Computed values

[r2SCAN on HSE06 geometries] wurtzite gallium nitride, K_Ga, charge -1, spin 1/2, about Cs symmetry, nucleus: Ga with 4 N at 1.93 to 1.94 Å, 1.94 Å from the atom with the most spin, mean of 2 alike (remark: the isotropic part lacks core polarization; in a test radical the isotropic part was over 25% off the all-electron value): isotropic ⁶⁹Ga hyperfine coupling a = -85.5 MHz, axial ⁶⁹Ga hyperfine coupling b (A∥ = a + 2b) = -1.90 MHz